{"compound": "MgO", "space_group": "Fm-3m", "system": "P on Mg's site, charge +1, no free-carrier scattering, 1e20 defects/cm³", "method": "PBEsol (partly with r²SCAN force constants) + T-matrix and Boltzmann transport", "remark": "the same calculation in r2SCAN missed its lab check on dopants that give free carriers; the defect's scattering is probably a little low", "reduction in lattice thermal conductivity at 300 K [%]": 24, "increase in thermal resistivity at 300 K [m K/kW]": 5.9}
{"compound": "wurtzite beryllium oxide", "space_group": "P6₃mc", "system": "O vacancy (VO), charge -2, atom: Be with 3 O at 1.60 to 1.71 Å and 3 Be at 2.11 to 2.23 Å, 2.1 Å from the defect", "method": "DFT-r2SCAN", "remark": "leaves out electrons in basins with no nucleus", "ground-state partial charge on beryllium from Bader analysis [e]": 1.66, "Bader charge difference Δq of Be (defective minus pristine crystal) [e]": -0.06}
{"compound": "SiH₄ adsorbate on a tetragonal MoSi₂(112) slab with Si termination and a pre-existing Mo adlayer of 19.4 atoms nm⁻²", "system": "surface cell area 1.24 nm²", "method": "rev-vdW-DF2", "remark": "the surface itself rearranges; it may split as it lands", "d(Si_ads–Mo_surf), shortest [Å]": 2.60, "d(H_ads–Mo_surf), shortest [Å]": 1.79, "longest intra-adsorbate Si-H bond length [Å]": 1.88}
{"compound": "aqueous ionization of [Cu(CH₂N₅)(H₂O)₅]⁺ to [Cu(CH₂N₅)(OH)(H₂O)₃] and H⁺ accompanied by H₂O loss", "system": "ligand, in any protonation state: 5-aminotetrazolate", "method": "ωB97M-V/C-PCM//B3LYP-D4 with no outer waters and a literature proton hydration energy", "remark": "the same calculation in ωB97M-V/SMD missed its lab check", "−log₁₀ Ka (T = 25 °C)": 5.3}
{"compound": "amorphous Si₂N₂O with surface coverages of 1.7 nm⁻² for NH₂, 3.4 nm⁻² for OH and 3.4 nm⁻² for NH", "system": "reaction N-H* + MoF6 → N-MoF5* + HF, 1.18 nm² supercell", "method": "HSE06-D3(BJ)//r²SCAN+rVV10", "remark": "not checked against measurements; its edge-sharing tetrahedra may be unusually reactive; one patch of a glass that a learned potential made; other bonds change too; the adsorbed by-product has given its proton to another atom; the slab has a lower form", "energy of the adsorbed products relative to the separated reactants [eV]": -1.24, "gaseous product desorption energy [eV]": 1.06}
{"compound": "splitting of Rh(CH₃)Cl₂* into co-products RhCl₂* and CH₃* on the (111) face of rhodium", "method": "rev-vdW-DF2", "remark": "this method missed its lab check", "forward barrier Ea,fwd, referenced to the adsorbed reactant [eV]": 0.31}
{"compound": "dissociation of RuCl₂(CO)₄ into RuCl(CO)₄ and Cl in the gas phase", "method": "PBE0-D3(BJ)//ωB97X-D3(BJ)", "remark": "not checked against measurements", "bond strength (BDE, 0 K) [eV]": 3.04}
{"compound": "AgAlLi₂", "space_group": "F4̄3m", "system": "relaxed using the r2SCAN functional", "method": "DFT-r2SCAN", "ballistic-limit conductance per cross-sectional area, current crossing the (001) plane [×10¹⁵ S/m²]": 0.850, "ballistic-limit conductance per cross-sectional area, current crossing the (110) plane [×10¹⁵ S/m²]": 0.828, "ballistic-limit conductance per cross-sectional area, current crossing the (111) plane [×10¹⁵ S/m²]": 0.856}
{"compound": "HF-promoted hydrolytic cleavage of the B–F bond in the [B(OH)₃-F]⁻ anion in water", "system": "3 further explicit waters, etchant at 1 mol/L, a second alternative to the lowest path found, dissociative path", "method": "DLPNO-CCSD(T)/CBS//B3LYP-D4 plus ωB97M-V/SMD solvation", "remark": "this method missed its lab check", "Δ‡G at 25 °C (greatest increase from the reactants or any preceding local minimum) [kJ/mol]": 47.1}
{"compound": "gas-phase reaction Al(C2H5)2(MeCp) → AlH(C2H5)(MeCp) + C2H4", "method": "RPBE//PBE0-D3(BJ)", "remark": "the same calculation in ωB97M-V missed its lab check on main-group barriers", "one-step enthalpy of activation, 298 K [kJ/mol]": 134.4}
{"compound": "H_i near the a-HfO₂/a-In₃GaZn₂O₈ interface", "system": "0.6 Å inside a-HfO₂ from interface 1, coordinated by 1 O (q = +1) or by 2 Hf and 1 Zn (q = -1)", "method": "DFT-HSE06", "remark": "one site in one model", "net spin polarization N↑ − N↓ in charge state 0 [Bohr magnetons]": 1, "d(H–Hf), shortest bond of the H atom, q = 0 [Å]": 2.475, "IAO charge of the H atom, charge state 0 [e]": -0.06, "largest atomic Hirshfeld spin population, on H, charge state 0 [Bohr magnetons]": 0.36}
{"compound": "clean W(110) surface", "system": "reaction Hf(OtBu)4 → C16H35HfO4* + H* (by C-H scission; Hf(OtBu)4 = tetrakis(tert-butoxo)hafnium) at a full inhibitor layer of trimethoxy(propyl)silane (bound by Si(nPr)(OMe)3 → SiC5H13O2* + CH2O* + ½ H2; 2.0 per nm²), 1.48 nm² supercell", "method": "rev-vdW-DF2//r²SCAN+rVV10", "remark": "not checked against measurements; the inhibitors move aside, over an unknown barrier", "energy of the adsorbed products relative to the separated reactants [eV]": 0.40}
{"compound": "H–Ge(100)(2×1) with one Ge–H bond per dimer atom", "system": "band of the antisymmetric C-H stretch of CH3 bonded to N (the lower in wavenumber of 2 such; 9 modes per cell) at the reacting site after the step Ge-H* + Hf(NMe2)4 → Ge-Hf(NMe2)3* + HNMe2, cell area 1.3 nm²", "method": "r²SCAN+rVV10", "remark": "not checked against measurements; this method's intensities are noisy on Si and Ge, and weak ones by twofold or more; the product may have lower forms", "infrared band strength per cell for out-of-plane polarisation [km/mol]": 110}
{"compound": "unsupported (001) nanosheet comprising 6 cationic layers of orthorhombic Pca21-ZrO₂", "system": "polar c direction, ε∥ = -1.5% (biaxial), each 26 Å² cell carrying 1 extra OH⁻ on its positive surface and 1 extra H⁺ on its negative surface", "method": "HSE06 on r²SCAN+rVV10 geometries", "remark": "not checked against measurements", "surface energy σ (mean of both faces, relative to the equally strained crystal and free H2O at 0 K) [J/m^2]": 1.18, "energy relative to the bulk monoclinic (P21/c) phase without strain and free H2O at 0 K [meV per cation]": 399.7, "relative energy of the identically strained bulk counterpart (unstrained monoclinic P21/c bulk taken as zero) [meV per cation]": 81.1}
{"compound": "an O vacancy near the interface of amorphous Al2O3 on amorphous In3GaZn2O8", "system": "0.4 Å into the amorphous Al2O3 from interface 1, at a site bonded to 3 Al, Fermi level at the VBM of amorphous In3GaZn2O8, against O2 molecules", "method": "DFT-HSE06", "remark": "one site in one model; not converged with the cell's size; a lower structure may be missing; not checked against measurements", "formation energy of the defect with charge q = +2 [eV]": -1.85}
{"compound": "gas-phase dissociative electron attachment e⁻ + CoMe2 → CoMe + CH3⁻", "method": "B2GP-PLYP-D3(BJ)//ωB97X-D3(BJ)", "remark": "not checked against measurements; spin-contaminated; an electronic state is unsure", "thermochemical reaction threshold ΔE(0 K) [eV]": 2.49}
{"compound": "reaction Ru(EtCp)(dmpd)* → Ru(dmpd)* + (EtCp)* on Ru(0001) precovered with 0.6 dmpd per nm²", "system": "1.59 nm² cell, dmpd: 2,4-dimethylpentadienyl", "method": "rev-vdW-DF2", "remark": "this method missed its lab check on clean surfaces' barriers; DFT didn't follow the whole path; the saddle is mainly another motion than the bond's breaking; it binds differently on the clean surface; the clean surface's value is doubtful", "change in transition-state energy from the clean surface, with both energies relative to the gas [eV]": 0.53}
{"compound": "the gas-phase dissociative electron attachment e⁻ + Fe(CO)3(N2) → Fe(CO)3⁻ + N2", "method": "r²SCAN-D4//ωB97X-D3(BJ)", "remark": "not checked against measurements; a ground state's spin is unsure", "thermochemical reaction threshold ΔE(0 K) [eV]": -1.05}
{"compound": "gas-phase dissociative electron attachment e⁻ + Rh(hfac)(C2H4)2 → Rh(C2H4)2⁻ + hfac", "system": "hfac: hexafluoroacetylacetonato", "method": "r²SCAN-D4//ωB97X-D3(BJ)", "remark": "not checked against measurements", "thermochemical reaction threshold ΔE(0 K) [eV]": 3.11}
{"compound": "the gas-phase reaction CH3NHCN → CH2NCN + H2", "method": "transition-state theory on r²SCAN-D4//PBE0-D3(BJ) with Lindemann falloff", "remark": "the same calculation in ωB97M-V missed its lab check on main-group rates", "log10 of the first-order rate constant in s⁻¹ at 300 °C under 100 Pa of N₂": -21.3}
{"compound": "zinc-blende BP", "space_group": "F-43m", "system": "F on P's site, neutral, F relaxed off the site", "method": "HSE06 (partly with r²SCAN force constants) + T-matrix", "remark": "not checked against measurements; from a small supercell, whose images affect the defect strongly", "frequency of resonant phonon scattering [THz]": 4.1}
{"compound": "amorphous SiO2 with 4.1 OH per nm²", "system": "reaction O-[C5H13O2Si]* + HfCp2Me2 → O-Hf(C5H5)2Me* + [C5H13O2Si]Me (HfCp2Me2 = bis(cyclopentadienyl)dimethylhafnium) at a full inhibitor layer of trimethoxy(propyl)silane (bound by Si(nPr)(OMe)3 + H* → SiC5H13O2* + CH4O; 2.8 per nm²), less one molecule per cell,, 1.45 nm² cell, gas at 10 Pa", "method": "transition-state theory on rev-vdW-DF2//r²SCAN+rVV10", "remark": "not checked against measurements; a higher saddle may lie on the way; from a constrained structure, not a true saddle; one patch of a glass that a learned potential made; the slab has a lower form; with estimated vibrations", "base-10 logarithm of the unimolecular rate constant from the adsorbed state in s⁻¹ at 250 °C": -12.7}
{"compound": "S substituting for Si at the coincidence interface of C54 TiSi2(001) with Si-terminated 3C-SiC(111)", "system": "one solute per 0.59 nm² of interface, 3:7 surface-cell match, rotation angle 10.7°, SiC under 1.6% and 1% in-plane strain, a shortest, c longest", "method": "RPBE", "remark": "not checked against measurements; an idealized interface, with no sites tried inside the SiC", "E_seg,min (from a substitutional site in bulk TiSi₂, negative if bound) [eV]": -0.53}
{"compound": "HBr adsorbed on Si-terminated TiSi(210) (axes b < c < a)", "method": "detailed balance with unit sticking on r²SCAN+rVV10//rev-vdW-DF2", "remark": "the same calculation in rev-vdW-DF2 missed its lab check on binding energies", "log10 k_des(200 °C) in s⁻¹": 9.2, "log10 k_des(300 °C) in s⁻¹": 10.1, "log10 k_des(400 °C) in s⁻¹": 10.7}